Simulation summary

crystal & method & remark & result \\
\hline
Mo in place of one Ir atom in the top plane of the Ir(100) surface & BEEF-vdW on rescaled rev-vdW-DF2 geometries & the same calculation in rev-vdW-DF2 missed its lab check on pure metals; the real surface reconstructs, unlike this one & substitution energy (Mo taken from solid Mo, Ir returned to solid Ir) -0.42 eV; segregation energy (from the like site 3.8 Å deep, negative if this site is favored) 0.51 eV \\
S_W in W(110) (site depth 4.4 Å) & rev-vdW-DF2 & this method missed its lab check on pure metals & substitution energy (S taken from gaseous H2S minus H2, W returned to solid W) 2.08 eV \\